Relaxed structures from a DFT study of the reaction Ge-O-H* + SiH(NMe2)3 → Ge-O-SiH(NMe2)2* + HNMe2 (next cycle's ligand exchange; following O-H* + GeCl4 → O-GeCl3* + HCl and then O-GeCl3* + H2O → O-GeCl2(OH)* + HCl and then O-GeCl2(OH)* + H2O → O-GeCl(OH)2* + HCl and then O-GeCl(OH)2* + H2O → O-Ge(OH)3* + HCl; the grafted Ge is bonded to one O of the surface) on α-cristobalite SiO2(101) with 4.9 single silanols per nm²

They can include metastable forms, forms that only their symmetry keeps from distorting, and reference structures, such as a clean host or a free molecule. Many lattices were held, and may come from another functional. Learned potentials proposed many of the starting structures, and made any amorphous part.

A slab (6 C, 1 Ge, 37 H, 3 N, 67 O and 33 Si atoms), relaxed in r2SCAN+rVV10 with the first 40 atoms held:
147
Lattice="12.8567 0 0 -2.0524 12.6918 0 0 0 27.5" pbc="T T F"
H 7.08 2.814 6
H 3.353 5.987 6
H -0.375 9.16 6
H 8.755 12.333 6
H 1.73 0.184 6.474
H 10.859 3.357 6.474
H 7.132 6.53 6.474
H 3.405 9.703 6.474
O 5.86 1.102 7.332
O 2.133 4.275 7.332
O 11.262 7.448 7.332
O 7.535 10.621 7.332
Si 6.589 2.542 7.355
Si 2.862 5.715 7.355
Si -0.866 8.888 7.355
Si 8.264 12.061 7.355
Si 2.254 0.294 7.843
O 9.266 0.518 7.774
Si 11.383 3.467 7.843
O 5.539 3.691 7.774
Si 7.656 6.64 7.843
O 1.812 6.864 7.774
Si 3.929 9.813 7.843
O 10.942 10.037 7.774
O 0 2.816 7.898
O 9.129 5.989 7.898
O 5.402 9.162 7.898
O 1.675 12.335 7.898
Si 5.232 0.017 8.345
O 2.383 1.84 8.29
Si 1.505 3.19 8.345
O 11.512 5.013 8.29
Si 10.634 6.363 8.345
O 7.785 8.186 8.29
Si 6.907 9.536 8.345
O 4.058 11.358 8.29
O 7.806 2.577 8.414
O 4.078 5.75 8.414
O 0.351 8.923 8.414
O 9.48 12.096 8.414
Si 5.384 4.896 8.843
Si 10.774 11.237 8.848
Si 9.106 1.719 8.852
O 10.411 2.673 8.868
O 6.681 5.855 8.865
Si 1.649 8.063 8.855
O 2.951 9.022 8.868
O -0.772 12.187 8.872
O 5.228 0.607 9.848
O 1.549 3.793 9.846
O 10.698 7.032 9.809
O 6.912 10.179 9.83
O 5.238 4.304 10.337
O 1.464 7.465 10.346
O 10.51 10.661 10.332
O 8.902 1.157 10.352
O 9.311 5.312 11.186
Si 4.66 0.446 11.347
Si 0.94 3.554 11.319
Si 10.051 6.75 11.252
O 5.47 8.598 11.333
Si 6.306 9.982 11.314
O 0.186 2.127 11.355
O 1.805 11.743 11.506
O -0.098 4.749 11.648
O 8.997 7.914 11.61
O 3.671 1.688 11.666
O 5.347 11.216 11.704
Si 5.78 4.585 11.836
Si 11.093 10.793 11.833
Si 9.478 1.35 11.854
Si 1.986 7.662 11.869
O -0.288 10.145 11.865
O 10.939 0.68 11.979
O 7.239 3.942 12.096
O 3.455 7.025 12.068
O 9.638 2.917 12.234
O 5.904 6.157 12.156
O 2.102 9.228 12.243
Si 8.795 4.288 12.334
O -1.608 12.339 12.288
O 5.876 0.541 12.405
Si 12.461 1.026 12.394
O 2.108 3.626 12.444
O 11.216 6.771 12.376
Si 4.977 7.467 12.383
O 7.514 9.947 12.392
Si 1.184 10.546 12.398
Si 3.482 2.846 12.782
O 4.73 3.866 12.829
Si -0.331 5.905 12.758
O 0.95 6.886 12.85
Si 8.8 9.042 12.759
O 10.106 9.998 12.84
Si 5.12 12.353 12.841
O 8.467 0.634 12.884
O 9.026 4.99 13.793
O 12.588 1.63 13.897
O 5.076 7.981 13.915
O 1.105 10.921 13.958
H 9.945 4.983 14.104
O -0.711 5.219 14.193
H 8.697 7.382 14.241
H 5.922 8.329 14.221
O 8.478 8.321 14.181
O 3.331 2.212 14.275
O 4.867 11.711 14.296
H 6.455 2.713 14.357
H -0.282 4.381 14.402
H 0.158 1.041 14.543
H 4.066 1.646 14.59
H 4.039 11.985 14.738
H 2.13 1.179 15.048
H 6.041 5.062 15.084
H 7.929 2.689 15.333
O 1.759 0.354 15.436
C 6.845 2.515 15.364
Ge 1.023 11.881 15.401
O 4.608 0.056 15.462
H 6.684 1.461 15.585
C 6.441 4.788 16.07
H 7.514 5.019 16.07
H 4.834 0.511 16.39
N 6.223 3.375 16.357
H 0.896 9.87 16.438
O 0.772 10.778 16.737
H 5.95 5.412 16.822
H 3.621 3.149 17.204
Si 5.059 2.951 17.52
H 7.277 1.117 17.636
N 5.164 1.19 17.734
H 4.443 12.277 18.061
C 6.458 0.671 18.201
H 3.111 1.012 18.212
C 4.08 0.666 18.583
H 2.03 12.264 18.554
H 7.411 3.849 18.724
N 5.327 3.871 18.932
H 6.612 0.887 19.266
H 3.288 4.112 19.347
C 6.65 4.198 19.426
H 6.77 5.284 19.542
H 4.191 0.989 19.627
C 4.26 4.342 19.789
H 4.318 5.431 19.929
H 6.843 3.736 20.405
H 4.301 3.877 20.785

A slab (6 C, 1 Ge, 37 H, 3 N, 67 O and 33 Si atoms), relaxed in r2SCAN+rVV10 with the first 40 atoms held:
147
Lattice="12.8567 0 0 -2.0524 12.6918 0 0 0 27.5" pbc="T T F"
H 7.08 2.814 6
H 3.353 5.987 6
H -0.375 9.16 6
H 8.755 12.333 6
H 1.73 0.184 6.474
H 10.859 3.357 6.474
H 7.132 6.53 6.474
H 3.405 9.703 6.474
O 5.86 1.102 7.332
O 2.133 4.275 7.332
O 11.262 7.448 7.332
O 7.535 10.621 7.332
Si 6.589 2.542 7.355
Si 2.862 5.715 7.355
Si -0.866 8.888 7.355
Si 8.264 12.061 7.355
Si 2.254 0.294 7.843
O 9.266 0.518 7.774
Si 11.383 3.467 7.843
O 5.539 3.691 7.774
Si 7.656 6.64 7.843
O 1.812 6.864 7.774
Si 3.929 9.813 7.843
O 10.942 10.037 7.774
O 0 2.816 7.898
O 9.129 5.989 7.898
O 5.402 9.162 7.898
O 1.675 12.335 7.898
Si 5.232 0.017 8.345
O 2.383 1.84 8.29
Si 1.505 3.19 8.345
O 11.512 5.013 8.29
Si 10.634 6.363 8.345
O 7.785 8.186 8.29
Si 6.907 9.536 8.345
O 4.058 11.358 8.29
O 7.806 2.577 8.414
O 4.078 5.75 8.414
O 0.351 8.923 8.414
O 9.48 12.096 8.414
Si 5.383 4.896 8.841
Si 10.773 11.237 8.845
Si 9.105 1.718 8.851
O 10.41 2.672 8.865
O 6.68 5.855 8.863
Si 1.649 8.063 8.853
O 2.951 9.022 8.866
O -0.774 12.186 8.87
O 5.212 0.609 9.844
O 1.561 3.8 9.842
O 10.709 7.042 9.803
O 6.913 10.191 9.825
O 8.9 1.15 10.348
O 5.24 4.295 10.331
O 1.467 7.458 10.341
O 10.501 10.648 10.32
O 9.338 5.303 11.162
Si 10.067 6.746 11.243
Si 0.967 3.555 11.32
O 5.49 8.6 11.321
Si 6.321 9.988 11.314
Si 4.682 0.462 11.359
O 0.226 2.121 11.35
O -0.086 4.739 11.647
O 9.003 7.898 11.607
O 1.851 11.752 11.568
O 3.687 1.693 11.69
O 5.361 11.209 11.733
Si 9.504 1.339 11.84
Si 5.795 4.583 11.822
O -0.257 10.14 11.793
Si -1.738 10.778 11.807
O 10.97 0.678 11.932
Si 2.002 7.657 11.858
O 3.474 7.021 12.044
O 7.26 3.943 12.069
O 5.928 6.157 12.126
O 9.658 2.908 12.215
O 2.122 9.221 12.231
Si 8.817 4.28 12.308
O -1.583 12.324 12.256
O 5.94 0.595 12.359
Si 12.488 1.01 12.371
O 2.136 3.643 12.442
O 11.233 6.769 12.365
Si 4.996 7.462 12.361
O 7.542 9.949 12.378
Si 1.192 10.532 12.401
Si -0.314 5.902 12.749
Si 8.823 9.038 12.747
Si 3.502 2.853 12.808
O 4.754 3.877 12.832
O 0.97 6.877 12.841
O 10.143 9.975 12.823
Si 5.14 12.373 12.845
O 8.518 0.616 12.889
O 9.051 4.983 13.768
O 12.596 1.588 13.886
O 5.098 7.964 13.898
O 1.021 10.844 13.967
H 9.974 4.979 14.073
O -0.702 5.225 14.187
H 8.725 7.39 14.238
H 5.945 8.313 14.199
O 8.494 8.325 14.174
O 3.356 2.241 14.302
H 6.551 2.824 14.279
O 4.825 11.788 14.311
H -0.26 4.397 14.409
H 0.195 0.999 14.513
H 4.019 1.55 14.601
H 3.969 12.098 14.703
H 2.113 1.174 15.05
H 6.21 5.155 15.066
O 4.603 0.162 15.338
C 6.915 2.567 15.279
H 8.007 2.677 15.278
Ge 1.096 11.913 15.348
O 1.764 0.328 15.406
H 6.681 1.517 15.451
C 6.594 4.844 16.047
H 7.673 5.035 16.059
N 6.324 3.43 16.295
H 0.952 9.928 16.449
H 4.957 0.745 16.576
O 0.956 10.845 16.745
H 6.12 5.467 16.81
H 3.688 3.248 17.076
Si 5.115 3.04 17.404
H 7.288 1.061 17.468
N 5.178 1.217 17.586
H 3.115 1.081 18.039
H 4.398 12.285 18.018
C 6.469 0.684 18.079
C 4.068 0.747 18.455
H 2.017 12.347 18.48
H 7.467 3.77 18.716
N 5.378 3.818 18.891
H 6.621 0.989 19.117
H 3.332 4.068 19.291
C 6.7 4.112 19.414
H 4.189 1.148 19.464
H 6.831 5.193 19.562
C 4.302 4.279 19.747
H 4.37 5.363 19.914
H 6.865 3.622 20.384
H 4.332 3.79 20.731

A slab (6 C, 1 Ge, 37 H, 3 N, 67 O and 33 Si atoms), relaxed in r2SCAN+rVV10 with the first 40 atoms held:
147
Lattice="12.8567 0 0 -2.0524 12.6918 0 0 0 27.5" pbc="T T F"
H 7.08 2.814 6
H 3.353 5.987 6
H -0.375 9.16 6
H 8.755 12.333 6
H 1.73 0.184 6.474
H 10.859 3.357 6.474
H 7.132 6.53 6.474
H 3.405 9.703 6.474
O 5.86 1.102 7.332
O 2.133 4.275 7.332
O 11.262 7.448 7.332
O 7.535 10.621 7.332
Si 6.589 2.542 7.355
Si 2.862 5.715 7.355
Si -0.866 8.888 7.355
Si 8.264 12.061 7.355
Si 2.254 0.294 7.843
O 9.266 0.518 7.774
Si 11.383 3.467 7.843
O 5.539 3.691 7.774
Si 7.656 6.64 7.843
O 1.812 6.864 7.774
Si 3.929 9.813 7.843
O 10.942 10.037 7.774
O 0 2.816 7.898
O 9.129 5.989 7.898
O 5.402 9.162 7.898
O 1.675 12.335 7.898
Si 5.232 0.017 8.345
O 2.383 1.84 8.29
Si 1.505 3.19 8.345
O 11.512 5.013 8.29
Si 10.634 6.363 8.345
O 7.785 8.186 8.29
Si 6.907 9.536 8.345
O 4.058 11.358 8.29
O 7.806 2.577 8.414
O 4.078 5.75 8.414
O 0.351 8.923 8.414
O 9.48 12.096 8.414
Si 5.384 4.894 8.843
Si 10.773 11.237 8.843
Si 9.106 1.718 8.852
O 10.41 2.674 8.866
O 6.68 5.856 8.861
Si 1.65 8.064 8.855
O 2.951 9.024 8.865
O -0.774 12.187 8.871
O 5.172 0.619 9.837
O 1.562 3.798 9.844
O 10.699 7.035 9.808
O 6.92 10.202 9.82
O 5.259 4.285 10.331
O 1.488 7.464 10.348
O 10.499 10.644 10.317
O 8.916 1.149 10.354
O 9.344 5.303 11.196
Si 0.98 3.565 11.33
Si 10.074 6.745 11.257
O 5.511 8.605 11.315
Si 6.334 9.994 11.308
Si 4.691 0.491 11.369
O 0.249 2.128 11.377
O -0.078 4.75 11.65
O 9.011 7.898 11.631
O 1.895 11.773 11.642
O 3.692 1.708 11.734
O -0.229 10.145 11.745
O 5.362 11.207 11.727
Si 9.537 1.336 11.84
Si 5.812 4.581 11.824
Si -1.712 10.777 11.79
O 11.002 0.681 11.932
Si 2.023 7.668 11.866
O 7.268 3.929 12.094
O 5.959 6.162 12.093
O 3.498 7.04 12.064
O 9.671 2.902 12.229
O 2.137 9.231 12.244
O -1.549 12.321 12.238
O 6.012 0.667 12.276
Si 8.824 4.271 12.333
Si 12.521 1.002 12.385
O 11.247 6.779 12.371
Si 5.03 7.461 12.356
O 7.564 9.977 12.364
Si 1.196 10.535 12.416
O 2.144 3.668 12.454
Si 8.839 9.063 12.743
Si 3.509 2.882 12.842
O 4.757 3.911 12.836
Si -0.298 5.912 12.753
O 0.989 6.884 12.844
O 10.174 9.978 12.818
Si 5.154 12.402 12.802
O 8.57 0.586 12.896
O 9.054 4.956 13.803
O -0.241 1.53 13.916
O 5.188 7.962 13.892
O 0.935 10.81 13.978
H 9.977 4.956 14.104
O -0.687 5.243 14.195
H 6.086 8.177 14.174
O 8.478 8.387 14.187
O 3.39 2.306 14.348
H 8.777 7.478 14.306
O 4.728 11.88 14.27
H 0.308 0.975 14.504
H 6.134 2.623 14.534
H -0.203 4.45 14.451
H 3.761 12.245 14.535
H 4.05 1.576 14.61
O 4.679 0.193 15.088
H 2.187 1.219 15.123
H 7.456 1.586 15.071
H 7.605 3.338 15.214
C 6.906 2.498 15.301
Ge 1.193 11.955 15.29
O 1.842 0.346 15.41
H 4.97 12.386 15.864
H 4.861 3.939 16.269
H 0.918 10.035 16.474
N 6.342 2.472 16.643
O 1.237 10.912 16.718
H 7.088 11.935 16.735
H 8.831 0.996 16.794
H 6.39 4.559 16.932
N 5.052 12.468 16.907
C 5.675 3.727 16.975
H 5.264 10.369 16.977
C 8.54 0.027 17.199
H 3.588 10.96 17.155
C 4.63 11.136 17.424
Si 5.986 1.112 17.577
H 4.664 0.476 17.674
H 5.257 3.687 17.985
H 8.692 0.021 18.279
H 4.741 11.126 18.511
H 7.945 2.755 18.766
N 6.406 1.403 19.204
C 7.471 2.288 19.632
H 4.872 0.172 19.936
H 8.24 1.749 20.205
C 5.699 0.781 20.308
H 7.08 3.085 20.279
H 6.363 0.133 20.899
H 5.287 1.539 20.988

A slab (6 C, 1 Ge, 37 H, 3 N, 67 O and 33 Si atoms), relaxed in r2SCAN+rVV10 with the first 40 atoms held:
147
Lattice="12.8567 0 0 -2.0524 12.6918 0 0 0 27.5" pbc="T T F"
H 7.08 2.814 6
H 3.353 5.987 6
H -0.375 9.16 6
H 8.755 12.333 6
H 1.73 0.184 6.474
H 10.859 3.357 6.474
H 7.132 6.53 6.474
H 3.405 9.703 6.474
O 5.86 1.102 7.332
O 2.133 4.275 7.332
O 11.262 7.448 7.332
O 7.535 10.621 7.332
Si 6.589 2.542 7.355
Si 2.862 5.715 7.355
Si -0.866 8.888 7.355
Si 8.264 12.061 7.355
Si 2.254 0.294 7.843
O 9.266 0.518 7.774
Si 11.383 3.467 7.843
O 5.539 3.691 7.774
Si 7.656 6.64 7.843
O 1.812 6.864 7.774
Si 3.929 9.813 7.843
O 10.942 10.037 7.774
O 0 2.816 7.898
O 9.129 5.989 7.898
O 5.402 9.162 7.898
O 1.675 12.335 7.898
Si 5.232 0.017 8.345
O 2.383 1.84 8.29
Si 1.505 3.19 8.345
O 11.512 5.013 8.29
Si 10.634 6.363 8.345
O 7.785 8.186 8.29
Si 6.907 9.536 8.345
O 4.058 11.358 8.29
O 7.806 2.577 8.414
O 4.078 5.75 8.414
O 0.351 8.923 8.414
O 9.48 12.096 8.414
Si 9.106 1.72 8.849
Si 5.382 4.896 8.842
Si 10.775 11.237 8.849
O 10.41 2.674 8.866
O 6.681 5.854 8.864
Si 1.649 8.062 8.853
O 2.95 9.021 8.867
O -0.773 12.188 8.869
O 5.226 0.627 9.845
O 1.555 3.81 9.835
O 10.688 7.02 9.816
O 6.91 10.183 9.828
O 8.905 1.147 10.344
O 5.23 4.295 10.33
O 1.457 7.449 10.336
O 10.531 10.653 10.334
O 9.29 5.313 11.209
Si 4.63 0.427 11.333
O 0.163 2.124 11.285
Si 0.927 3.55 11.295
Si 10.044 6.745 11.262
O 5.465 8.573 11.299
Si 6.291 9.962 11.302
O 1.777 11.712 11.393
O -0.114 4.742 11.624
O 8.999 7.918 11.617
O 3.64 1.654 11.698
O 5.315 11.183 11.697
Si 9.47 1.344 11.848
Si 5.766 4.571 11.83
Si 11.085 10.801 11.845
Si 1.978 7.645 11.858
O -0.301 10.145 11.942
O 10.933 0.684 11.995
O 7.221 3.919 12.091
O 5.9 6.142 12.149
O 3.449 7.013 12.058
O 9.622 2.909 12.23
O 2.096 9.215 12.213
Si 8.773 4.275 12.344
O -1.614 12.352 12.274
O 5.828 0.474 12.418
Si 12.465 1.046 12.364
O 2.088 3.604 12.421
O 11.209 6.758 12.385
Si 4.973 7.454 12.364
O 7.49 9.937 12.387
Si 1.205 10.55 12.365
Si 3.461 2.835 12.798
O 4.711 3.858 12.82
Si -0.337 5.883 12.752
O 0.943 6.869 12.838
Si 8.784 9.047 12.761
O 10.079 10.016 12.841
Si 5.102 12.328 12.825
O 8.443 0.617 12.857
O -0.21 1.701 13.838
O 8.978 4.95 13.818
O 5.079 7.992 13.888
O 1.3 11.017 13.896
H 9.887 4.924 14.155
O -0.698 5.175 14.178
H 5.947 8.267 14.208
O 8.447 8.335 14.184
O 3.327 2.254 14.304
H 8.716 7.414 14.286
O 4.926 11.725 14.315
H 8.395 11.969 14.349
H -0.296 4.315 14.35
H 0.229 1.132 14.495
H 6.395 3.257 14.597
H 4.058 11.806 14.743
H 2.276 1.179 14.927
H 10.111 1.723 14.913
H 4.121 2.281 14.944
H 6.91 1.618 15.037
O 1.801 0.393 15.313
C 6.541 2.567 15.431
Ge 0.921 11.8 15.398
C 8.273 11.751 15.424
H 7.812 10.764 15.519
H 8.575 0.006 15.768
O 2.525 12.395 15.846
H 9.272 11.699 15.872
C 10.051 1.39 15.963
H 4.646 4.373 16.001
N 9.524 0.047 16.13
H 7.313 2.985 16.088
N 5.276 2.369 16.151
H 11.065 1.434 16.374
H 0.668 9.765 16.398
H 9.436 2.106 16.516
O 0.296 10.643 16.542
C 4.814 3.614 16.773
Si 5.021 0.841 16.954
H 4.11 10.92 17.158
H 3.873 3.446 17.301
H 5.55 4.013 17.484
N 6.453 0.255 17.643
H 5.753 11.35 17.668
H 3.863 1.092 17.849
C 4.688 11.534 17.85
H 8.323 0.939 18.299
H 7.04 2.169 18.302
C 7.26 1.115 18.496
H 4.452 11.219 18.878
H 7.07 0.924 19.563

A slab (6 C, 1 Ge, 37 H, 3 N, 67 O and 33 Si atoms), relaxed in r2SCAN+rVV10 with the first 40 atoms held:
147
Lattice="12.8567 0 0 -2.0524 12.6918 0 0 0 27.5" pbc="T T F"
H 7.08 2.814 6
H 3.353 5.987 6
H -0.375 9.16 6
H 8.755 12.333 6
H 1.73 0.184 6.474
H 10.859 3.357 6.474
H 7.132 6.53 6.474
H 3.405 9.703 6.474
O 5.86 1.102 7.332
O 2.133 4.275 7.332
O 11.262 7.448 7.332
O 7.535 10.621 7.332
Si 6.589 2.542 7.355
Si 2.862 5.715 7.355
Si -0.866 8.888 7.355
Si 8.264 12.061 7.355
Si 2.254 0.294 7.843
O 9.266 0.518 7.774
Si 11.383 3.467 7.843
O 5.539 3.691 7.774
Si 7.656 6.64 7.843
O 1.812 6.864 7.774
Si 3.929 9.813 7.843
O 10.942 10.037 7.774
O 0 2.816 7.898
O 9.129 5.989 7.898
O 5.402 9.162 7.898
O 1.675 12.335 7.898
Si 5.232 0.017 8.345
O 2.383 1.84 8.29
Si 1.505 3.19 8.345
O 11.512 5.013 8.29
Si 10.634 6.363 8.345
O 7.785 8.186 8.29
Si 6.907 9.536 8.345
O 4.058 11.358 8.29
O 7.806 2.577 8.414
O 4.078 5.75 8.414
O 0.351 8.923 8.414
O 9.48 12.096 8.414
Si 5.383 4.897 8.841
Si 10.773 11.236 8.85
Si 9.103 1.718 8.853
O 10.41 2.669 8.866
O 6.682 5.855 8.863
Si 1.651 8.064 8.854
O 2.951 9.024 8.865
O -0.773 12.186 8.869
O 1.547 3.8 9.84
O 10.694 7.02 9.815
O 6.94 10.213 9.81
O 5.205 0.599 9.856
O 8.873 1.153 10.349
O 5.232 4.315 10.336
O 1.485 7.456 10.343
O 10.515 10.649 10.33
O 9.348 5.274 11.208
O 5.487 8.538 11.17
O 0.186 2.119 11.33
Si 0.934 3.551 11.31
Si 10.063 6.725 11.263
Si 6.294 9.938 11.256
Si 4.637 0.439 11.359
O 1.764 11.749 11.522
O -0.111 4.742 11.638
O 8.99 7.877 11.619
O 3.672 1.686 11.707
O 5.279 11.125 11.659
Si 5.783 4.581 11.833
Si 11.073 10.79 11.841
O 10.927 0.664 11.933
Si 9.458 1.314 11.852
Si 1.994 7.675 11.867
O -0.312 10.138 11.911
O 7.24 3.935 12.07
O 3.478 7.071 12.093
O 5.917 6.153 12.17
O 2.091 9.244 12.216
O 9.601 2.869 12.276
Si 5.019 7.487 12.315
O -1.633 12.338 12.279
O 5.88 0.5 12.396
Si 12.44 1.029 12.373
O 2.107 3.641 12.426
Si 8.791 4.262 12.351
O 11.231 6.773 12.383
O 7.469 9.906 12.367
Si 1.164 10.549 12.433
Si 8.769 9.022 12.744
Si 3.475 2.866 12.804
O 4.733 3.872 12.821
Si -0.319 5.893 12.757
O 0.968 6.871 12.834
O 10.061 9.991 12.828
Si 5.102 12.277 12.782
O 8.461 0.53 12.859
O 8.992 4.974 13.807
O 5.259 8.175 13.775
O 12.522 1.651 13.867
O 1.143 10.89 13.998
H 6.177 8.176 14.09
H 9.888 4.925 14.171
O -0.678 5.211 14.196
O 8.391 8.312 14.165
O 4.778 11.617 14.242
O 3.299 2.31 14.314
H 8.715 7.412 14.296
H 4.849 10.657 14.332
H -0.274 4.357 14.391
H 0.15 1.096 14.509
H 3.068 5.952 14.485
H 3.995 1.722 14.695
H 2.743 8.317 14.805
H 2.107 1.236 14.882
H 3.197 12.429 15.103
O 1.69 0.412 15.223
H 4.482 5.112 15.151
H 0.426 8.054 15.298
O 4.473 0.223 15.439
C 3.495 5.53 15.398
Ge 0.933 11.934 15.397
H 2.858 4.69 15.714
Si 3.077 8.152 16.235
H 6.23 9.604 16.267
N 3.597 6.541 16.429
C 0.395 7.887 16.377
H 5.824 7.881 16.443
H 0.38 6.803 16.56
H -0.534 8.318 16.765
H 1.053 10.082 16.806
O 0.597 10.997 16.795
C 5.67 8.873 16.87
N 4.254 9.192 16.919
N 1.546 8.541 17.018
H 4.524 11.291 16.967
H 5.151 5.614 17.519
C 4.013 10.492 17.521
H 2.949 10.73 17.548
C 4.145 6.035 17.67
H 6.108 8.884 17.878
H 3.517 5.237 18.093
H 4.223 6.835 18.411
C 1.486 8.37 18.472
H 4.392 10.517 18.553
H 1.439 7.308 18.754
H 2.366 8.813 18.943
H 0.596 8.869 18.87

A slab (6 C, 1 Ge, 37 H, 3 N, 67 O and 33 Si atoms), relaxed in r2SCAN+rVV10 with the first 40 atoms held:
147
Lattice="12.8567 0 0 -2.0524 12.6918 0 0 0 27.5" pbc="T T F"
H 7.08 2.814 6
H 3.353 5.987 6
H -0.375 9.16 6
H 8.755 12.333 6
H 1.73 0.184 6.474
H 10.859 3.357 6.474
H 7.132 6.53 6.474
H 3.405 9.703 6.474
O 5.86 1.102 7.332
O 2.133 4.275 7.332
O 11.262 7.448 7.332
O 7.535 10.621 7.332
Si 6.589 2.542 7.355
Si 2.862 5.715 7.355
Si -0.866 8.888 7.355
Si 8.264 12.061 7.355
Si 2.254 0.294 7.843
O 9.266 0.518 7.774
Si 11.383 3.467 7.843
O 5.539 3.691 7.774
Si 7.656 6.64 7.843
O 1.812 6.864 7.774
Si 3.929 9.813 7.843
O 10.942 10.037 7.774
O 0 2.816 7.898
O 9.129 5.989 7.898
O 5.402 9.162 7.898
O 1.675 12.335 7.898
Si 5.232 0.017 8.345
O 2.383 1.84 8.29
Si 1.505 3.19 8.345
O 11.512 5.013 8.29
Si 10.634 6.363 8.345
O 7.785 8.186 8.29
Si 6.907 9.536 8.345
O 4.058 11.358 8.29
O 7.806 2.577 8.414
O 4.078 5.75 8.414
O 0.351 8.923 8.414
O 9.48 12.096 8.414
Si 5.384 4.898 8.842
Si 9.103 1.718 8.853
O 10.41 2.669 8.867
O 6.682 5.855 8.863
Si 1.651 8.064 8.857
O 2.952 9.023 8.866
Si 10.773 11.237 8.85
O -0.772 12.185 8.87
O 1.557 3.803 9.837
O 10.694 7.021 9.815
O 6.943 10.209 9.812
O 5.201 0.59 9.859
O 5.235 4.321 10.34
O 10.508 10.656 10.332
O 8.873 1.156 10.35
O 1.477 7.474 10.353
O 9.334 5.28 11.203
O 5.471 8.558 11.183
O 0.184 2.108 11.302
Si 0.929 3.542 11.296
Si 10.059 6.726 11.261
Si 6.296 9.947 11.259
Si 4.643 0.439 11.366
O -0.121 4.731 11.611
O 8.992 7.883 11.614
O 1.781 11.744 11.554
O 3.681 1.691 11.707
O 5.292 11.146 11.655
Si 5.776 4.598 11.84
Si 11.068 10.794 11.842
O 10.924 0.672 11.938
Si 9.457 1.324 11.854
Si 1.976 7.669 11.884
O -0.315 10.145 11.899
O 7.23 3.949 12.089
O 3.466 7.075 12.094
O 5.912 6.173 12.17
O 9.596 2.88 12.272
Si 5.003 7.5 12.321
O 2.065 9.231 12.278
O -1.639 12.34 12.29
O 5.889 0.52 12.396
Si 12.44 1.036 12.365
O 2.092 3.621 12.421
Si 8.785 4.272 12.354
O 11.227 6.764 12.382
O 7.469 9.906 12.372
Si 1.149 10.552 12.456
Si -0.332 5.866 12.747
Si 8.77 9.021 12.746
Si 3.474 2.871 12.801
O 4.713 3.902 12.824
O 0.957 6.84 12.836
O 10.062 9.992 12.833
Si 5.106 12.291 12.783
O 8.466 0.543 12.867
O 12.532 1.686 13.848
O 9.003 4.987 13.806
O 5.221 8.178 13.79
O 1.071 10.91 14.016
H 6.13 8.154 14.127
H 9.906 4.938 14.155
O -0.711 5.137 14.158
O 8.407 8.305 14.167
O 4.767 11.621 14.233
O 3.313 2.315 14.312
H -0.357 4.249 14.298
H 8.713 7.396 14.282
H 4.891 10.668 14.321
H 0.17 1.147 14.496
H 2.512 4.961 14.519
H 4.01 1.727 14.69
H 3.566 6.363 14.771
H 0.015 8.396 14.778
H 2.115 1.286 14.889
H 3.185 12.417 15.131
O 1.684 0.469 15.232
C 3.021 5.565 15.28
O 4.464 0.227 15.45
H 2.511 8.492 15.369
Ge 0.909 11.969 15.409
H -0.987 7.275 15.722
C -0.514 8.266 15.725
H 3.755 4.916 15.783
H -1.3 9.03 15.786
N 2.062 6.125 16.21
H 0.856 4.407 16.355
Si 2.032 7.784 16.587
N 0.42 8.414 16.845
H 0.618 10.057 16.753
O 0.586 11.069 16.835
C 1.375 5.13 17.002
H 2.064 4.555 17.641
H 0.627 5.597 17.647
H 3.871 6.238 18
N 2.929 8.114 18.009
C -0.257 8.292 18.136
H -0.832 7.359 18.207
H 4.978 7.607 18.229
H 2.257 10.103 18.23
H -0.952 9.129 18.272
H 4.013 9.903 18.358
C 3.975 7.219 18.465
C 3.043 9.439 18.593
H 0.475 8.31 18.945
H 3.922 7.087 19.555
H 2.963 9.386 19.688
